Simulation summary

With B2GP-PLYP-D3(BJ)//ωB97X-D3(BJ), we obtain for the dissociation of an isolated WBr6 molecule into WBr5 and Br⁻ upon capture of a free electron (remark: not checked against measurements) a thermochemical threshold energy at 0 K of -1.54 eV.
With DD-r2SCAN, we obtain for interstitial Mn in zinc-blende SiGe (F-43m) (an ordered alloy, in its lowest form at each charge) (remark: not checked against measurements) a lowest principal value of the elastic dipole (positive if it expands the crystal) (charge +1, Fermi level at the valence band top) of 3.9 eV, a middle principal value of the elastic dipole (positive if it expands the crystal) (charge +1, Fermi level at the valence band top) of 5.4 eV and a highest principal value of the elastic dipole (positive if it expands the crystal) (charge +1, Fermi level at the valence band top) of 5.4 eV.
With PBE0-D3(BJ)//ωB97X-D3(BJ), we obtain for gaseous aniline a vertical ionization energy of 7.84 eV and an adiabatic ionization energy of 7.51 eV.
Calculations on H2 adsorbed on a-TiO2 (OH coverage 4.1 nm⁻²) after Ru(dmbd)(CO)3(g) → Ru(dmbd)(CO)2(ads) + CO(g) (1.46 nm² cell) with transition-state theory on HSE06-D3(BJ)//r2SCAN+rVV10 (remark: not checked against measurements; one patch of a glass that a learned potential made) yield a Arrhenius activation energy of molecular desorption (250 °C) of 0.19 eV, a log10 of the rate constant of molecular desorption in s⁻¹ (150 °C) of 11.3, a log10 of the rate constant of molecular desorption in s⁻¹ (250 °C) of 11.7, a log10 of the rate constant of molecular desorption in s⁻¹ (350 °C) of 12.0 and a log10 of the rate constant of molecular desorption in s⁻¹ (450 °C) of 12.2.
Calculations on the reaction Ru(chd)(CO)3 → Ru(chd)(CO)2* + CO (neutral ligand's displacement; chd = 1,3-cyclohexadiene) on α-cristobalite SiO2(101) with 4.9 single Si-OH groups per nm² (1.63 nm² cell) with r2SCAN+rVV10 yield a Bader charge of the reacting O atom at the transition state of -1.43 e, a Bader charge of the reacting Ru atom at the transition state of 0.84 e and a Bader charge of the reacting C atom at the transition state of 1.14 e.
Calculations on a C atom (bonded to H and 2 C, and to 2 Ru of the surface; one of 2 alike) of intact adsorbed CoCp2 on RuAl(110) (clean surface) (coverage 1.00 per nm²) with PBEsol ΔSCF on r2SCAN+rVV10 geometries (remark: not checked against measurements; partly dissociated, with a bond stretched by over 18%; at best metastable, as a reacted form is lower) yield a core-level C 1s binding-energy shift (relative to C bonded to 4 H in gaseous CH4, after adding the adsorbate-free surface's work function) of -1.20 eV.
Calculations on C on Te's site in trigonal Te (P3121) (with the pure elements as reservoirs) with r2SCAN+rVV10 with HSE06 band edges (remark: an unsure finite-size correction; not checked against measurements) yield a formation energy with Fermi level in mid gap of 4.21 eV and a most stable charge with Fermi level in mid gap of -1 e.
With a collision-limit estimate on ωB97M-V//PBE0-D3(BJ), we obtain for the gas-phase reaction SeCl → Se + Cl (remark: not checked against measurements) a log10 of an upper bound on the high-pressure rate constant in s⁻¹ (200 °C) of -14.2, a log10 of an upper bound on the high-pressure rate constant in s⁻¹ (300 °C) of -9.2 and a log10 of an upper bound on the high-pressure rate constant in s⁻¹ (400 °C) of -5.6.
Calculations on decomposition of adsorbed CH3C(O)NCH to adsorbed CH3C(O)N and adsorbed CH on the Ni(111) surface with r2SCAN+rVV10//rev-vdW-DF2 (remark: not checked against measurements) yield a reaction energy (each species adsorbed separately) of -0.39 eV.
With GGA-PBEsol, we obtain for BiScO3 perovskite (stress-free, space group R3c, pseudocubic axes a ≤ b ≤ c, single domain at 0 K and fixed strain) (remark: not checked against measurements; the cell is polar, so this may be a frozen ferroelectric's response) a permittivity between fields of ±1 MV/cm (along c) of 42.2, a polarization induced by 1 MV/cm (along c, in the stiffer sense) of 3.36 μC/cm², an energy density stored at 1 MV/cm (along c, in the stiffer sense) of 1.60 J/cm³, a polarization induced by 1 MV/cm (along c, in the softer sense) of 3.94 μC/cm² and an energy density stored at 1 MV/cm (along c, in the softer sense) of 2.01 J/cm³.
With HSE, we obtain for nitrogen-site arsenic in beta-Si3N4 (charge +1, spin 1/2, on the N site with 3 Si at a mean 1.73 Å, about C3h symmetry, nucleus: Si with 4 N at 1.72 to 1.74 Å, 4.39 Å from the atom with the most spin, mean of 6 alike) (remark: this charge is never the stable one; the isotropic part lacks core polarization) an isotropic ²⁹Si hyperfine coupling a of -1.13 MHz and an axial ²⁹Si hyperfine coupling b (A∥ = a + 2b) of -0.27 MHz.
With r2SCAN+rVV10//rev-vdW-DF2, we obtain for the reaction Ru(cymene)(tmm)* + O* → Ru(tmm)* + cyclo[C(CH(CH3)2)CH(O)CHC(CH3)CHCH]* on Ru(0001) (cymene: p-cymene, tmm: trimethylenemethane) (remark: this method puts whole depositions too far uphill) a reaction energy (each species adsorbed separately) of -1.71 eV.